Hf₅AlRh₄ (No. 123) by optB88-vdW → density of states within about 0.2 eV of the Fermi level 0.806 states/eV per atom
Bi₂FeAlO₆ (No. 123) by MACE-MPA-0 (machine-learned potential) → shear modulus (Hill average) 88.56 GPa, Young's modulus (Hill average) 217.8 GPa, elastic constant C11 268.0 GPa, elastic constant C12 56.78 GPa, elastic constant C13 82.34 GPa, elastic constant C33 230.7 GPa
Fe₆CSi₂ (No. 189), nonmagnetic calculation by PBEsol+SOC (remark: doubtful: it includes the strain energy of another functional's geometry) → energy relative to the ferromagnetic start 91.31 meV per Fe atom
In3P2Sb (I4/mmm), at 2 GPa by r2SCAN → density of states within about 0.2 eV of the Fermi level 0.473 states/eV per atom
YIr2GeP (I4mm) by HISS → density of states within about 0.2 eV of the Fermi level 0.244 states/eV per atom
indium monoselenide (No. 12), [100] axis strained uniaxially by +2% by HSE06+D3 → calculated band gap 1.85 eV [experiment: unstrained InSe (layered): band gap = 1.29 eV (indirect)]
CaFe₂B₂ (No. 139), under 2 GPa pressure by SCAN → density of states within about 0.2 eV of the Fermi level 0.401 states/eV per atom, spin polarisation near the Fermi level -58.87 %, largest spin moment on one atom 1.157 μB
Cu₅SnSi (No. 123) by PBEsol → density of states within about 0.2 eV of the Fermi level 0.289 states/eV per atom